Task: estimate the r²SCAN result for a dilute Fe solute in Ti3TaN4 [Pm-3m] (remark: it replaces Ta).
Answer: ΔH_sol at saturation 0.29 eV, volume difference relative to the pure host -2.0 Å³ per solute atom and solute magnetic moment 3.2 μ_B

Task: estimate the r²SCAN result for a (001) slab of V6Ga2C [I4/mmm, #139] (V4C termination above V).
Answer: work function Φ 4.3 eV

Task: estimate the HSE result for a Si-on-Mg antisite in CaMg3SiN4 [I41/a, #88] (16f site at (0.03, 0.09, 0.56)) (remark: further charges may be stable).
Answer: (2+/+) defect level above the top of the valence band 3.20 eV, (2+/+) defect level below the bottom of the conduction band 0.50 eV, (+/0) defect level above the top of the valence band 3.46 eV and (+/0) defect level below the bottom of the conduction band 0.24 eV

Q: What does r²SCAN give for a (110) slab of Zn3Sb4O6F6 [I-43m, #217] (Sb termination above O2F (out of O2F2) and ZnSb2O2, from the bulk band edges)?
A: The ionisation energy is 6.4 eV.

Task: estimate the r²SCAN result for MnV3(PO4)4 [Pm, #6].
Answer: atomic volume 12 A^3/atom

Task: estimate the r²SCAN+rVV10 with HSE06 band edges result for a Cd-on-Zn antisite in CdZn3Te4 [P-43m, #215] (in the growth limit that most favours this defect).
Answer: defect formation enthalpy with the Fermi energy at midgap 0.02 eV

Task: estimate the r²SCAN result for the (110) surface of Sc5Te2 [Cmcm] (ending in Te over Sc, Sc and Te).
Answer: work function Φ 3.4 eV

Q: What does r²SCAN+rVV10 on a learned potential's paths give for Tl(i) migration in TlHg5Cl11 [C2/m, #12] (ion charge: 1, path: the easiest that leads in all three directions)?
A: The migration energy for three-dimensional diffusion is 1.12 eV.

Q: What does r²SCAN with HSE06 band edges give for a K dopant on a Ba site in Ba3SrSb2O9 [P-1, #2] (Wyckoff position 2i (0.36, 0.68, 0.6)) (remark: further charges may be stable)?
A: The (0/-) defect level above the top of the valence band is 1.19 eV and the (0/-) defect level below the bottom of the conduction band is 3.93 eV.

Task: estimate the r²SCAN result for a self-trapped electron in pyrochlore Sc2Si2O7 [Fd-3m, #227].
Answer: self-trapping energy 0.60 eV, level depth from the CBM (E_CBM − E) 1.41 eV and lattice distortion energy 0.81 eV

Task: estimate the HSE result for Ru(i) migration in Al2O3 (corundum, charge state +2) (remark: At the highest saddle the closed shell isn't the lowest electronic state; this method missed its lab check).
Answer: migration barrier along [0 0 1] 4.65 eV

Q: What does HSE give for Al on Zr's site next to interstitial H in monoclinic ZrO2 [P21/c] (remark: the host may rearrange around Al_Zr–H_i(+2); the host may rearrange around Al_Zr(+1))?
A: The association energy (Al(Zr)^{•} + H(i)^{•} -> (Al(Zr)-H(i))^{••}, > 0 is attractive) is 0.09 eV.